{"compound": "AuCu4Sn", "space_group": "F-43m", "method": "r2SCAN", "density of states within about 0.2 eV of the Fermi level [states/eV per atom]": 0.343, "Drude plasma energy (mean over directions) [eV]": 7.285, "resistivity times mean free path, ρλ (mean over directions) [10⁻¹⁶ Ω m²]": 9.015}
{"compound": "SrMn2Sb2", "space_group": "P-3m1", "system": "under biaxial strain of +2% in the (0001) plane, other dimensions fixed", "method": "PBEsol", "remark": "not the ground state", "lowest optical phonon at the zone centre (negative if imaginary) [cm⁻¹]": -34.99}
{"compound": "La2Pd2PSbO2", "space_group": "P4mm", "system": "same cell size and shape as La2Pd2PAsO2", "method": "PBEsol", "remark": "without LO-TO splitting", "highest zone-center phonon frequency [cm⁻¹]": 395}
{"compound": "MgCuInTeS2", "space_group": "Cm", "method": "MACE-MPA-0 (machine-learned potential)", "volume [Å³ per atom]": 25.4}
{"compound": "Al2BAs3", "space_group": "I-4m2", "method": "HSE06", "calculated smallest direct gap [eV]": 1.640}
{"compound": "NS2O", "space_group": "P-1", "system": "at 2 GPa", "method": "vdW-DF-cx", "calculated band gap [eV]": 1.69}
{"compound": "HfTaNbMo3", "space_group": "Cmm2", "system": "same cell size and shape as TiTaNbMo3", "method": "r2SCAN", "density of states within about 0.2 eV of the Fermi level [states/eV per atom]": 0.821, "Drude plasma energy (mean over directions) [eV]": 7.293, "resistivity times mean free path, ρλ (mean over directions) [10⁻¹⁶ Ω m²]": 6.543}
{"compound": "RbAlSe2", "space_group": "I4/mcm", "method": "PBEsol", "mean electron effective mass [electron masses]": 0.21}
{"compound": "R-Nb2O5", "system": "sheared by +3.6% between the [010] and [001] axes", "method": "TASK", "calculated smallest direct gap [eV]": 3.829, "measured": "unstrained Nb2O5 (orthorhombic, Pbam): band gap 3.5 eV"}
{"compound": "LiFeF6", "space_group": "R-3", "method": "PBEsol", "lowest optical phonon at the zone centre (negative if imaginary) [cm⁻¹]": 81.71}
{"compound": "Cd3Zn2STe4", "space_group": "Cm", "system": "-3.6% biaxial strain in the (010) plane", "method": "HSE06", "longest distance from Te to its first shell of neighbours [Å]": 2.799, "strain normal to the (010) plane [%]": 3.237}
{"compound": "HfMnAu4", "space_group": "C2/m", "system": "sheared by +1.5% between the [010] and [100] axes", "method": "r2SCAN", "mean distance to the nearest neighbour [Å]": 2.822, "shortest distance from Mn to its first shell of neighbours [Å]": 2.802, "longest distance from Mn to its first shell of neighbours [Å]": 2.943}